{"formula": "hafnium oxide (HfO2)", "sg": "No. 29", "case": "Ti atom occupying a Hf lattice site, spin magnetic moments of 1 and 2 μB in charge states -1 and -2, respectively", "xc": "HISS", "remark": "such values missed their lab check", "PL FWHM (0 K, hole capture, initial charge -2) [eV]": 0.60}
{"formula": "gas-phase reaction HfCpCl3 + cyclo[NHSiH2NHSiH2] → Hf(NHSiH2NHSiH2(cyclo[CHCHCHCHCH]))Cl3", "case": "second reactant: a molecular model of a silazane ring of two Si; surface modeled: silicon nitride", "xc": "PW6B95-D3(BJ)//ωB97X-D3(BJ)", "remark": "not checked against measurements; the new group bends back onto the metal, which a surface may not allow; a structure keeps a stray imaginary mode", "reaction enthalpy ΔH_r (298 K) [kJ/mol]": -11.5}
{"formula": "low-density a-InGaZnO4 (ρ = 5.53 g/cm³)", "case": "O atom (bonded to 3 In and 1 Ga at 1.87 to 2.42 Å), pristine structure from quench run 2", "xc": "HSE06 on r²SCAN geometries", "remark": "such values missed their lab check; a learned potential made the glass", "¹⁷O quadrupolar coupling constant C_Q [MHz]": 2.97}
{"formula": "adlayer of CH3C on the Al-terminated (110) surface of Al3Ti", "case": "1.4 nm² surface supercell", "xc": "rev-vdW-DF2", "surface work function at 0.7 adsorbates/nm² [eV]": 4.21, "mean Bader charge per adsorbate at 0.7 per nm² [e]": -1.74, "surface work function at 2.9 adsorbates/nm² [eV]": 4.08, "mean Bader charge per adsorbate at 2.9 per nm² [e]": -1.78, "surface work function at 4.3 adsorbates/nm² [eV]": 4.02, "mean Bader charge per adsorbate at 4.3 per nm² [e]": -1.79}
{"formula": "reaction Al(N(CH3)2)2(Cp)* → Al(N(CH3)2)2* + (Cp)* on Al-terminated γ-TiAl(110)", "xc": "rev-vdW-DF2", "remark": "this method missed its lab check", "activation energy (E_a) relative to the adsorbed reactant state [eV]": 0.28, "TS energy vs. gas-phase reactant [eV]": -2.36}
{"formula": "Y2Rh3Sn5", "sg": "No. 36", "case": "r2SCAN-optimized geometry with lattice parameters a < c < b", "xc": "PBEsol", "ballistic conductance per unit area across the (001) plane [×10¹⁵ S/m²]": 0.219, "ballistic conductance per unit area across the (100) plane [×10¹⁵ S/m²]": 0.524, "ballistic conductance per unit area across the (010) plane [×10¹⁵ S/m²]": 0.135, "ballistic conductance per unit area across the (110) plane [×10¹⁵ S/m²]": 0.517, "ballistic conductance per unit area across the (101) plane [×10¹⁵ S/m²]": 0.473, "ballistic conductance per unit area across the (011) plane [×10¹⁵ S/m²]": 0.217}
{"formula": "gaseous TeHBr⁺", "case": "doublet, cation of: bromohydridotellurium", "xc": "ωB97X-D3(BJ)", "energy of zero-point vibrations [eV]": 0.198}
{"formula": "*CH3CHCH2 → *CH2CHCH2 + *H over Ir(111)", "xc": "harmonic transition-state theory on optB88-vdW//rev-vdW-DF2", "remark": "the same calculation in rev-vdW-DF2 missed its lab check on barriers", "log10(k_f/s⁻¹) at 200 °C": 6.8, "log10(k_f/s⁻¹) at 300 °C": 7.9, "log10(k_f/s⁻¹) at 400 °C": 8.6, "log10 of the site-normalized backward rate constant in s⁻¹ at unit coverages, 300 °C": 4.3, "common logarithm of the reaction probability per molecule striking the surface from the gas at 300 °C": 0.0}
{"formula": "amorphous Si3N4 with surface densities of 4.3 NH2 and 4.3 NH per nm²", "case": "MoCl5 adsorbed on a full inhibitor layer of methanesulfonic acid (bound by MeSO3H + NH2* → CH3SO3* + NH3; 3.4 per nm²), less one molecule per cell,, 1.16 nm² surface unit cell", "xc": "transition-state theory on r²SCAN+rVV10", "remark": "not checked against measurements; one patch of a glass that a learned potential made; the slab has a lower form; with estimated vibrations", "Arrhenius E_des for intact molecular desorption at 400 °C [eV]": 1.11, "log10 of the prefactor of molecular desorption in s⁻¹ at 400 °C": 19.1, "log10 of the molecular desorption rate constant in s⁻¹ at 250 °C": 8.3, "log10 of the molecular desorption rate constant in s⁻¹ at 400 °C": 10.7, "log10 of the molecular desorption rate constant in s⁻¹ at 550 °C": 12.2}
{"formula": "gas-phase ion-pair formation e⁻ + 1,4-C6H4F2 → C6H3F2⁺ (SMILES Fc1[c]cc(F)cc1) + H⁻ + e⁻", "case": "parent molecule: 1,4-difluorobenzene", "xc": "r²SCAN-D4//ωB97X-D3(BJ)", "remark": "not checked against measurements", "E_th (thermochemical, 0 K) [eV]": 12.99}
{"formula": "oxygen vacancy (V_O) close to the interface between amorphous Al2O3 and amorphous InGaZnO4", "case": "a-InGaZnO4 side, 2.5 Å from interface 2, local coordination 1 Ga + 2 In + 1 Zn, Fermi level at the valence band maximum of a-InGaZnO4, O2 molecule reference", "xc": "HISS", "remark": "one site in one model; a nearby site is lower; a lower state of another sort isn't counted; a lower structure may be missing; not checked against measurements", "E_f (q = +2) [eV]": -1.95}
{"formula": "Ru(0001) with 1.0 Cl per nm² on its terrace", "case": "etch step *RuO3 + *Cl → RuO3Cl(g) (the Ru is an adatom, and takes Cl from the terrace), 1.01 nm² cell", "xc": "r²SCAN+rVV10", "remark": "a structure isn't fully relaxed", "q_Bader(Cl, reacting atom) at the TS [e]": -0.50}
{"formula": "CsCl-type ScAg", "xc": "HSE06", "remark": "not checked against measurements", "ρ₀λ figure of merit in the constant-mean-free-path approximation [×10⁻¹⁶ Ω m²]": 9.40}
{"formula": "aluminum phosphide (AlP)", "sg": "No. 216", "case": "extrinsic (extra-plane) stacking fault on (111)", "xc": "HSE06 on r²SCAN geometries", "change in electron potential energy across the fault in the direction of the cation face [eV]": 0.072}
{"formula": "aqueous species YCl(OH)(H2O)6⁺", "case": "dodecahedral geometry, singlet state", "xc": "ωB97M-V/SMD//B3LYP-D4 with no outer waters", "IAO charge on Y [e]": 1.31, "IAO-derived charge of ligand Cl [e]": -0.65, "mean IAO charge of the aqua ligands [e]": 0.15, "intrinsic atomic orbital (IAO) charge of the hydroxo ligand [e]": -0.59, "most positive H atomic charge (IAO) [e]": 0.432}
{"formula": "elementary step SiCl3CH2CHCH2* + * → SiCl2CH2CHCH2* + Cl* on NiSi2(111) with Si termination", "xc": "RPBE//rev-vdW-DF2", "activation energy (E_a) relative to the adsorbed reactant state [eV]": 1.30, "TS energy vs. gas-phase reactant [eV]": 1.32}